BEEF-vdW gives full-Heusler TaRu2Al a ΔEf of -0.74 eV per atom.
When Sc2O3 (Ia-3) is measured, the band gap is 6.0 eV (approximate). HISS gives B-type scandium oxide (C2/m) a theoretical bandgap energy of 6.08 eV.